Computed values

Within CHGNet 0.3.0 (machine-learned potential), PbSnTe2 (R3m) (+2.4% uniaxial strain along [1-100]) is found to have a lowest Γ-point phonon frequency excluding acoustic modes (imaginary reported as negative) of 12.54 1/cm.

strontium zinc oxide (R-3m) ((10-10) plane strained biaxially by -1%) was studied in PBEsol, where its lowest Γ-point phonon frequency excluding acoustic modes (imaginary reported as negative) equals 118.0 1/cm, its average electronic part of the relative permittivity equals 3.455 and its polarization-averaged long-wavelength refractive index equals 1.859.

Within PBEsol, CdHfSc2C (P4/mmm) is found to have a lowest Γ-point phonon frequency excluding acoustic modes (imaginary reported as negative) of 103.7 1/cm.

Within HISS, In3Mg2 (R-3m) is found to have a lowest Γ-point phonon frequency excluding acoustic modes (imaginary reported as negative) of 39.30 1/cm.

Cu2SiO4 (I-42d) (+0.8% biaxial strain in the (001) plane) was studied in PET-OMat-S (machine-learned potential), where its lowest Γ-point phonon frequency excluding acoustic modes (imaginary reported as negative) equals 69.86 1/cm.

GaPdHf (P-6m2) was studied in HSE06, where its lowest Γ-point phonon frequency excluding acoustic modes (imaginary reported as negative) equals 97.81 1/cm.

Within r²SCAN, Al6PAs2Sb3 (P3m1) ((0001) plane strained biaxially by +1.5%) is found to have a lowest Γ-point phonon frequency excluding acoustic modes (imaginary reported as negative) of 37.70 1/cm, a mean κ_lat (T = 300 K) of 26.37 W m-1 K-1, a κL perpendicular to c at room temperature of 32.21 W m-1 K-1 and a Tr(κL)/3 at room temperature with zero isotopic mass variance of 26.78 W m-1 K-1.

BaPdSiGe2 (I4mm) (+1% biaxial strain in the (100) plane) was studied in PBEsol, where its lowest Γ-point phonon frequency excluding acoustic modes (imaginary reported as negative) equals 107.6 1/cm.